DFT results

crystal & case & theory & remark & result \\
\hline
gaseous SiMe2(CF3) & name: dimethyl(trifluoromethyl)silicon & ωB97M-V//ωB97X-D3(BJ) & not checked against measurements & vertical ionization energy 8.20 eV; adiabatic ionization energy 7.12 eV; vertical electron affinity 1.08 eV; anion vertical detachment energy 2.38 eV \\
gaseous SnI4 & name: tin tetraiodide & PBE0-D3(BJ)//ωB97X-D3(BJ) & not checked against measurements & vertical ionization energy 9.21 eV; adiabatic ionization energy 9.00 eV; adiabatic electron affinity 2.86 eV \\